{"formula": "SnGe3O8", "sg": "C2/m", "case": "-1% uniaxial strain along [100]", "xc": "DFT (PBEsol)", "mean electron mass [m_e]": 0.21}
{"formula": "PtPdSe₂O₆", "sg": "P-1", "case": "under uniaxial strain of -3% in the [001] direction, other dimensions fixed", "xc": "r2SCAN+rVV10", "mean electron mass [m_e]": 1.41}
{"formula": "GeTiO₃", "sg": "P4mm", "case": "under 8 GPa", "xc": "SCAN", "remark": "doubtful", "mean electron mass [m_e]": 1.06}
{"formula": "C14H18Au2Cl4N2", "sg": "C2/m", "case": "+1.5% biaxial strain in the (001) plane, other dimensions held", "xc": "rVV10", "remark": "doubtful", "mean electron mass [m_e]": 1.35}
{"formula": "C₅H₅Cl₃Ti", "sg": "P2₁/m", "xc": "r2SCAN+D3(BJ)", "remark": "doubtful", "mean electron mass [m_e]": 4.32}
{"formula": "BaTiO3", "sg": "Amm2", "case": "+1.8% shear strain between [001] and [010]", "xc": "TASK", "mean electron mass [m_e]": 0.88, "experiment": "unstrained BaTiO3 (P4mm): electron mass 6.5 m_e"}
{"formula": "Hg₃PbTe₄", "sg": "I-42m", "xc": "r2SCAN meta-GGA", "mean electron mass [m_e]": 0.19}
{"formula": "C₂₂H₁₀Cl₄N₂", "sg": "P-1", "case": "under 2 GPa", "xc": "rVV10", "mean electron mass [m_e]": 1.43}